surface reaction Si(CH<sub>3</sub>)<sub>2</sub>(OH)_ads → Si(CH<sub>3</sub>)<sub>2</sub>_ads + OH_ads over Mo(110) by rev-vdW-DF2 (remark: this method missed its lab check) -> transition-state energy relative to the adsorbed reactant 0.49 eV
reaction Ru(EtCp)(dmpd)* → Ru(dmpd)* + (EtCp)* on Ru(0001) precovered with 7.5 O per nm², 1.59 nm² cell, dmpd: 2,4-dimethylpentadienyl by RPBE//rev-vdW-DF2 (remark: DFT didn't follow the whole path; the reactant is unbound in this method, so this means little) -> transition-state energy relative to the adsorbed reactant 1.59 eV